{"formula": "a-SiO2 (4.1 OH/nm²)", "case": "reaction [C2H3O2]* + Ru(acac)3 → acac* + [C2H3O2]Ru(acac)2 (Ru(acac)3 = tris(acetylacetonato)ruthenium) at a full inhibitor layer of acetic acid (bound by AcOH + OH* → C2H3O2* + H2O; 3.4 per nm²), less one molecule per cell,, surface cell area 1.45 nm², p = 10 Pa", "xc": "transition-state theory on HSE06-D3(BJ)//r²SCAN+rVV10", "remark": "not checked against measurements; crowded by its periodic images; one patch of a glass that a learned potential made; the slab has a lower form; with estimated vibrations", "common logarithm of the net per-site reaction rate in s⁻¹ at 150 °C, competition from other reactions ignored": -20.6, "common logarithm of the net per-site reaction rate in s⁻¹ at 250 °C, competition from other reactions ignored": -17.7, "common logarithm of the net per-site reaction rate in s⁻¹ at 350 °C, competition from other reactions ignored": -15.6}